Calculated properties

Within r2SCAN+rVV10, the (11-1) surface plane of Ge4Te3S (space group P2/c) is found to have a surface energy per unit area of 0.34 J/m^2. Within DFT (PBEsol), Pt2HfSi (space group Cmcm) is found to have a cell volume per atom of 15.7 Å3/atom.